Computed values

Q: What does HSE06 ΔSCF on r2SCAN geometries give for an O atom (neighbours Ga at 1.84 Å (which has 4 O), Zn at 1.85 Å (3 O), Zn at 1.90 Å (3 O); 2.82 Å from the defect) at an O vacancy (charge 0; the missing O was bonded to 1 In and 3 Zn; nearest metals Zn at 1.8 Å, In at 1.9 Å, Zn at 2.3 Å and Zn at 2.7 Å) in low-density non-crystalline InGaZnO4 (mass density 5.24 g/cm³) (remark: not checked against measurements; a learned potential made the glass)?
A: The core-level O 1s binding-energy shift (relative to its element's mean in the defect-free film) is 0.38 eV.